Computed values

compound	system	theory	remark	average initial-state O 1s core-level binding energy shift relative to the same atoms in the defect-free structure [eV]
a-InGaZnO4 at a low density of 5.53 g/cm³	19 O atoms (those within 4 Å of the defect) at an O vacancy holding two H (charge 0; as two H on metals; the missing O was bonded to 1 In, 1 Ga and 1 Zn; nearest metals Zn at 2.6 Å, In at 2.6 Å, Ga at 2.7 Å, Zn at 2.9 Å and Zn at 3.2 Å)	r2SCAN	not checked against measurements; a learned potential made the glass	-0.06